Calculated properties

Calculations on Ru2ThB2(0 0 1) (Fddd) (thickness t = 5.0 Å) with r2SCAN+SOC yield a computed bandgap energy of 0.0 eV.
With PBE+D3(BJ), we obtain for the (010) surface of GeSiO4 (Cmmm) (12.3 Å film) a computed bandgap energy of 2.4 eV.
With r²SCAN, we obtain for the (010) surface of Zn5S3SeTe (Imm2) (3.9 Å film) a computed bandgap energy of 2.3 eV.
With GGA-PBE, we obtain for the (100) surface of Hf3NbN4 (C2/m) (15.5 Å film) a computed bandgap energy of 0.0 eV.